First-principles data

Calculations on FeIr2Al4 (I4/mmm) (on the lattice of FeCo2Al4) with r²SCAN yield a mean distance to the nearest neighbour of 2.454 Å and a mean distance from the Ir site to its 8 nearest neighbours of 2.454 Å.
Calculations on In8As7Sb (P-4m2) (+3.6% biaxial strain in the (001) plane, other dimensions held) with r²SCAN yield a mean distance to the nearest neighbour of 2.717 Å, a shortest distance from As to its first shell of neighbours of 2.702 Å and a longest distance from As to its first shell of neighbours of 2.741 Å.
With r²SCAN, we obtain for Li2BaSiO4 (I-42m) (+2% biaxial strain in the (100) plane, other dimensions held) a mean distance to the nearest neighbour of 1.889 Å, a shortest distance from Li to its first shell of neighbours of 2.099 Å and a longest distance from Li to its first shell of neighbours of 2.165 Å.
Calculations on RuIr2Co2 (P-3m1) (spins 120° spiral) with PBEsol yield a mean distance to the nearest neighbour of 2.527 Å.
Calculations on La2WO6 (Pmn21) (-2.25% biaxial strain in the (001) plane, other dimensions held) with r²SCAN yield a mean distance to the nearest neighbour of 2.006 Å, a shortest distance from O to its first shell of neighbours of 1.767 Å and a longest distance from O to its first shell of neighbours of 2.602 Å.
With HSE06, we obtain for Cd4HgSe2Te3 (R3m) (+3.6% uniaxial strain along [11-20], other dimensions held) a mean distance to the nearest neighbour of 2.758 Å, a shortest distance from Cd to its first shell of neighbours of 2.684 Å and a longest distance from Cd to its first shell of neighbours of 2.868 Å.
With HSE06, we obtain for Li2Ba2SbBi (P-6m2) (+4.5% shear strain between [0001] and [11-20]) a mean distance to the nearest neighbour of 3.097 Å, a shortest distance from Ba to its first shell of neighbours of 3.580 Å and a longest distance from Ba to its first shell of neighbours of 3.755 Å.
With r²SCAN, we obtain for SiO2 (P21) (+1.5% shear strain between [100] and [010]) a mean distance to the nearest neighbour of 1.607 Å, a shortest distance from O to its first shell of neighbours of 1.602 Å and a longest distance from O to its first shell of neighbours of 1.615 Å.
Calculations on FeCo2Ga3 (P4/mmm) (+3% biaxial strain in the (001) plane, other dimensions held) with PBEsol yield a mean distance to the nearest neighbour of 2.503 Å, a shortest distance from Fe to its first shell of neighbours of 2.501 Å and a longest distance from Fe to its first shell of neighbours of 2.501 Å.
Calculations on PbSbAsO6 (P312) (on the lattice of BaSbAsO6) with r²SCAN yield a mean distance to the nearest neighbour of 1.968 Å and a mean distance from the Pb site to its 6 nearest neighbours of 2.673 Å.
With r²SCAN, we obtain for CrAg2 (Cmcm) (on the lattice of CrPt2) a mean distance to the nearest neighbour of 2.728 Å and a mean distance from the Ag site to its 12 nearest neighbours of 2.763 Å.
With r²SCAN, we obtain for Y4RuNi3 (I4/mmm) (+1.5% biaxial strain in the (001) plane, other dimensions held) a mean distance to the nearest neighbour of 2.942 Å, a shortest distance from Ni to its first shell of neighbours of 2.934 Å and a longest distance from Ni to its first shell of neighbours of 2.970 Å.
Calculations on Sr2MgPd4Sb3 (P-4m2) (+3.6% biaxial strain in the (100) plane, other dimensions held) with r²SCAN yield a mean distance to the nearest neighbour of 2.873 Å, a shortest distance from Pd to its first shell of neighbours of 2.719 Å and a longest distance from Pd to its first shell of neighbours of 2.779 Å.
Calculations on ZrSnPtTe6 (Cm) (on the lattice of TiSnPtTe6) with r²SCAN yield a mean distance to the nearest neighbour of 2.793 Å and a mean distance from the Zr site to its 6 nearest neighbours of 2.915 Å.
With r²SCAN, we obtain for Au3BiTe4 (I4/mmm) (on the lattice of In3BiTe4) a mean distance to the nearest neighbour of 3.120 Å and a mean distance from the Au site to its 6 nearest neighbours of 3.152 Å.
Calculations on WC-type NbN (+4.5% shear strain between [11-20] and [1-100]) with r²SCAN yield a mean distance to the nearest neighbour of 2.211 Å, a shortest distance from N to its first shell of neighbours of 2.211 Å and a longest distance from N to its first shell of neighbours of 2.252 Å.